Calculated properties

DFT (PBE) predicts that a neutral Cs-on-K antisite (next to 2 Br and 4 I) in CsK2RbI2Br2 (I-4m2) (32-atom cell, from the pure elements) has an E$_{f}$ of -0.07 eV.
DFT (r2SCAN) predicts that a (10-10)-oriented TiVC$_{2}$ surface (No. 166) (4.3 Å thick film) has a WF of 4.31 eV.
hybrid DFT (HSE06) predicts that CdZnO$_{2}$ (No. 8) has a theoretical min. direct gap of 1.544 eV.
DFT (PBE) gives a (010)-oriented slab of HfWO$_{4}$ (t$_{film}$ ≈ 10 Å, surface ∥ parent {110}_tet) a mean density of states in a window of roughly ±0.2 eV centred on E$_{F}$ of 0.699 states/eV per atom.